When Cs2NaSbCl6 double perovskite (Fm-3m) is calculated with r2SCAN+rVV10, the V/N is 30.4 Å³/atom.
When the (112) surface of SrTe2 (I4/mcm) is calculated with HSE06, as a correction to r2SCAN+rVV10 (remark: about 0.4 eV more on a face of like energy), the ionisation energy calculated with HSE06 is 4.15 eV and the HSE06 electron affinity of the most stable surface is 3.34 eV.
We ran DFT (r2SCAN) on LiCaIr4Ge4 (P4/mmm) and found that its magnetization M is 0.00 μB per atom.
When the W_V defect in magnesium metavanadate (C2/m) is calculated with the study of a defect (r2SCAN, along one configuration coordinate), the full width at half-maximum (FWHM) of the defect-related PL band at room temperature is 0.68 eV and the defect electron-phonon coupling strength (Huang-Rhys S) is 11.0.